When PrGaSi in P-6m2 is calculated with r²SCAN (remark: 4f moments left out), the magnetic moment is 0.00 μB per atom.

When the orthorhombic Ru5Si3 (110)/trigonal Mg3Sb2 (0001) interface is calculated with r2SCAN+rVV10 with HSE06 band edges (remark: this method failed a lab check: a barrier's change between two metals on one substrate), the electron barrier is 0.0870 eV and the hole barrier is 0.431 eV.

We ran r2SCAN+rVV10 with HSE06 band edges on the BiITe/antimonene vdW heterojunction and found that its electron barrier from the lower sheet into the upper is -1.20 eV.

We ran r2SCAN+rVV10 on a film of B1 MgO (100) on monoclinic As2Se3 (010) and found that its work of separation is 0.382 J/m², its shortest distance across is 2.89 Å and its interface dipole is -0.153 eV.

When P63/mmc Nb2AlC(0001) on P63mc GaN(11-20), fit 4 is calculated with r2SCAN+rVV10 with HSE06 band edges (remark: this method failed a lab check: a barrier's change between two metals on one substrate), the electron barrier is 0.770 eV and the hole barrier is 2.43 eV.

When a film of half-Heusler HoNiSb (110) on cubic SrS (100) is calculated with r2SCAN+rVV10, the work of separation is 0.856 J/m², the shortest distance across is 2.79 Å and the interface dipole is 1.05 eV.

When a-ZrO2 with a CrTi overlayer is calculated with r²SCAN (remark: a learned potential made the glass; this method failed a lab check: effective work function on HfO₂), the effective work function is 3.78 eV.

When ditantalum silicide in P6222, #180 is calculated with r²SCAN, the bulk modulus is 230 GPa.

When CaMg2N2 in P-3m1 is calculated with r²SCAN, the volume is 13.1 Å³ per atom.

We ran r2SCAN+rVV10 with HSE06 band edges on the hexagonal WS2 (0001)/cubic AlAs (110) heterojunction and found that its valence offset (film less substrate) is 0.222 eV and its conduction offset (film less substrate) is -0.254 eV.

We ran r²SCAN on Ta2Nb4SnC2P3 in P-6m2 and found that its formation energy is -0.80 eV per atom.

When a film of face-centered cubic Pt (100) on tetragonal TiAl (001), lattice match 2 is calculated with r2SCAN+rVV10, the work of separation is 7.52 J/m², the shortest distance across is 2.69 Å and the contact potential is 1.12 eV.

When Ca2TbMgMn3As3O3 in P4/nmm is calculated with r²SCAN, the volume is 16.6 Å³ per atom.

We ran r2SCAN+rVV10 on a film of rhombohedral NaErS2 (10-14) on tetragonal AlGaAs2 (001) [zincblende (100)] and found that its work of separation is 0.836 J/m², its shortest distance across is 2.47 Å and its interface dipole is -1.32 eV.

When Nb on a GaP (110) substrate is calculated with r2SCAN with HSE06 band edges (remark: this method failed a lab check: a barrier's change between two contacts on one III–V crystal; this method failed a lab check: a barrier's change between two nitrides or other such compounds on Si or Ge), the electron barrier is 1.27 eV and the hole barrier is 0.965 eV.

We ran r2SCAN+rVV10 on a film of cubic Ir (110) on cubic Co2MnSi (110) and found that its work of separation is 5.24 J/m², its shortest distance across is 2.44 Å and its contact potential is 0.144 eV.

We ran r2SCAN+rVV10 with HSE06 band edges on the orthorhombic HfSi (210)/monoclinic HfO2 (10-1) interface (remark: this method failed a lab check: a barrier's change between two metals on one substrate) and found that its electron barrier is 1.80 eV and its hole barrier is 3.86 eV.

When the cubic AlP (110)/chalcopyrite CaGeN2 (110) heterojunction, lattice match 2 is calculated with r2SCAN+rVV10 with HSE06 band edges, the valence offset (film less substrate) is 1.11 eV and the conduction offset (film less substrate) is -0.636 eV.

We ran r2SCAN+rVV10 on a film of tetragonal Mo3B2 (100) on tetragonal NaMgAs (001) (remark: this method failed a lab check: work of separation) and found that its work of separation is 1.42 J/m².

When a film of orthorhombic CuTe (001) on cubic NaCl (100) is calculated with r2SCAN+rVV10, the shortest distance across is 3.43 Å and the interface dipole is -0.0495 eV.

We ran r2SCAN+rVV10 with HSE06 band edges on P-3m1 CaI2(0001) on R3m InSe(0001), fit 2 and found that its valence offset (film less substrate) is -1.31 eV and its conduction offset (film less substrate) is 1.84 eV.

When a film of MgCu2-type YNi2 (100) on hexagonal AlN (10-10) is calculated with r2SCAN+rVV10 (remark: this method failed a lab check: work of separation), the work of separation is 2.80 J/m².

We ran r2SCAN+rVV10 with HSE06 band edges on the cubic HfC (100)/tetragonal Si3Ge (112) [diamond structure (110)] interface (remark: this method failed a lab check: a barrier's change between two metals on one substrate) and found that its electron barrier is 0.00309 eV and its hole barrier is 0.822 eV.

We ran r2SCAN+rVV10 with HSE06 band edges on the tetragonal ZnGeAs2 (110)/rhombohedral NaInS2 (10-14) heterojunction and found that its valence offset (film less substrate) is 2.14 eV and its conduction offset (film less substrate) is 0.360 eV.

When a film of antifluorite Rh2P (110) on orthorhombic AlGaN2 (100) [wurtzite (11-20)] is calculated with r2SCAN+rVV10, the shortest distance across is 2.11 Å and the interface dipole is 0.354 eV.

We ran r2SCAN+rVV10 on a film of cuprite Cu2O (110) on cubic ZnGa2O4 (110) and found that its work of separation is 1.32 J/m², its shortest distance across is 1.82 Å and its interface dipole is -0.288 eV.

We ran r2SCAN+rVV10 on Ta (110) in contact with LiTaO3 (10−10) and found that its spacing is 1.29 Å.

When a film of orthorhombic LaScO3 (100) on tetragonal HgCdTe2 (100) [zincblende (110)] is calculated with r2SCAN+rVV10, the work of separation is 0.457 J/m², the shortest distance across is 2.20 Å and the interface dipole is -0.551 eV.

When HfAl in R-3m is calculated with r²SCAN, the volume is 18.5 Å³ per atom.

We ran r2SCAN+rVV10 on a film of face-centered cubic Au (100) on rock-salt NiO (100) and found that its shortest distance across is 2.59 Å and its interface dipole is 1.09 eV.

When Ti2Ta5V2Ge3C6 in P63/mmc, #194 is calculated with r²SCAN, the formation energy is -0.61 eV per atom.

When the trigonal PtSe2 (0001)/cubic Li2Te (111) interface is calculated with r2SCAN+rVV10 with HSE06 band edges (remark: this method failed a lab check: a barrier's change between two metals on one substrate), the electron barrier is 2.64 eV and the hole barrier is 0.280 eV.